Q: What does PBEsol give for cubic V4CN3 (space group Pm-3m, cubic) (-1.2% [001] uniaxial strain) (remark: doubtful)?
A: The total energy per atom referenced to zero strain is 2.918 meV per atom.

Task: estimate the LDA result for an ultrathin sheet of WReS4.
Answer: N(E) within ~0.2 eV of EF 0.538 states/eV per atom

Q: What does PBE give for Mo2CoS4 (space group C2/m) (-1% biaxial strain in the (010) plane)?
A: The maximum first-shell bond length around cobalt is 2.325 Å and the strain perpendicular to the (010) plane is 0.657 %.

Task: estimate the PBEsol result for stannite Cu2HgSnSe4 (+4.5% [001] uniaxial strain).
Answer: total energy per atom referenced to zero strain 5.148 meV per atom